Simulation summary

Q: What does GAM give for boron on the zinc site in orthorhombic N<sub>2</sub>SiZn (Pna2<sub>1</sub>) (1 out of 8) (remark: doubtful: it includes the strain energy of another functional's geometry)?
A: The substitution energy E_sub is 3.70 eV.

Task: estimate the r²SCAN+D3(BJ) result for Sb substituting for S (site 2 of 3) in Ta3MoS6Se2 (Imm2) (1 in 12).
Answer: substitution energy E_sub 2.82 eV

Task: estimate the r2SCAN meta-GGA result for the Re_{Mo} defect (site 1 of 2) in TaW₄Mo₃ (Pmmm, no. 47) (sublattice concentration 1/12).
Answer: substitution energy E_sub -0.10 eV

Q: What does revTPSS give for the Pd_{W} defect in WGe₂ (I4/mmm, no. 139) (sublattice concentration 1/9) (remark: doubtful: it includes the strain energy of another functional's geometry)?
A: The substitution energy E_sub is 0.55 eV.

Q: What does N12 give for the Cd_{Cr} defect (8-fold site) in Cr₄VTe₈ (P3̄m1, no. 164) (sublattice concentration 1/8) (remark: doubtful: it includes the strain energy of another functional's geometry)?
A: The substitution energy E_sub is 0.32 eV.

Q: What does DFT-LDA give for the K_{Y} defect (15-fold site) in Y₅Si₃ (P6₃/mcm, no. 193) (sublattice concentration 1/20) (remark: doubtful: it includes the strain energy of another functional's geometry)?
A: The substitution energy E_sub is 2.59 eV.

Q: What does revTPSS give for Hg substituting for Ga (site 1 of 2) in Cs3GaP2 (P21/c) (1 in 8) (remark: doubtful: it includes the strain energy of another functional's geometry)?
A: The substitution energy E_sub is 1.38 eV.

Q: What does DFT (PBEsol) give for As substituting for Ge in Ca3IrIn3Ge2 (P31m) (1 in 6)?
A: The substitution energy E_sub is -0.97 eV.

Q: What does DFT-LDA give for the Ge_{Al} defect (site 2 of 2) in Ga₂Al₂BAs₅ (R3m, no. 160) (sublattice concentration 1/8) (remark: doubtful: it includes the strain energy of another functional's geometry)?
A: The substitution energy E_sub is 1.64 eV.

Task: estimate the MACE-MPA-0 (machine-learned potential) result for the Cu_{Ge} defect in GeSb₂Te₄ (R3m, no. 160) (sublattice concentration 1/4) (remark: doubtful: it includes the strain energy of another functional's geometry).
Answer: substitution energy E_sub 0.50 eV

Q: What does DFT (PBEsol) give for B substituting for C (site 3 of 3) in Ta6C3N (R3) (1 in 12)?
A: The substitution energy E_sub is 0.44 eV.

Q: What does SCAN give for the Cd_{Mo} defect in scheelite-type BaMoO₄ (I4₁/a, no. 88) (sublattice concentration 1/4) (remark: doubtful: it includes the strain energy of another functional's geometry)?
A: The substitution energy E_sub is 12.02 eV.